First-principles data

Q: What does GGA-PBEsol give for orthorhombic Na3PO4 (Pnma)?
A: The computed VBM–CBM gap is 3.9 eV.

Task: estimate the HSE06+D3(BJ) result for trigonal Ta2Mo2S7Te (P3m1) (+1% uniaxial strain along [1-100], other dimensions held).
Answer: computed VBM–CBM gap 0.0 eV

Q: What does LDA give for TiRh4Zn2Ge (P4/mmm) (+2% biaxial strain in the (001) plane, other dimensions held)?
A: The computed VBM–CBM gap is 0.0 eV.

Q: What does r²SCAN give for RuNiF6 (R-3) (on the lattice of FeNiF6)?
A: The computed VBM–CBM gap is 0.0 eV.

Task: estimate the HSE result for Li3AcBi2 (P-3m1).
Answer: computed VBM–CBM gap 0.5 eV

Q: What does TPSSh give for MgHgTe2 (Pmn21) (+0.75% uniaxial strain along [010])?
A: The computed VBM–CBM gap is 1.3 eV.

Q: What does PBEsol+DMFT give for orthorhombic Ti3MoAl2 (Cmmm)?
A: The computed VBM–CBM gap is 0.0 eV.

Task: estimate the DD-r2SCANH+SOC result for tetragonal Zr2Pt2GaBi (I-42d) (+2% biaxial strain in the (110) plane, other dimensions held).
Answer: computed VBM–CBM gap 1.1 eV

Q: What does HSE give for rhombohedral Ga3Al2P4Sb (R3m)?
A: The computed VBM–CBM gap is 0.7 eV.

Task: estimate the LDA result for monoclinic C6H4BrNO (P21) (at 1 GPa).
Answer: computed VBM–CBM gap 0.6 eV

Task: estimate the r²SCAN result for tetragonal La2Ti2O5Se2 (I4/mmm) (on the lattice of La2Hf2O5Se2).
Answer: computed VBM–CBM gap 0.7 eV

Task: estimate the r²SCAN result for tetragonal La3Pt2O7 (I4/mmm) (on the lattice of La3Ni2O7).
Answer: computed VBM–CBM gap 0.0 eV

Q: What does rVV10 give for triclinic C6H12Se2 (P-1) (at 1 GPa)?
A: The computed VBM–CBM gap is 1.5 eV.

Q: What does r²SCAN give for monoclinic Zn8S6TeSe (Pm)?
A: The computed VBM–CBM gap is 1.2 eV.

Task: estimate the r²SCAN result for rhombohedral CsICl6 (R-3).
Answer: computed VBM–CBM gap 2.7 eV

Q: What does RS-DDH give for CuBC4N4 (P-43m)?
A: The computed VBM–CBM gap is 6.1 eV.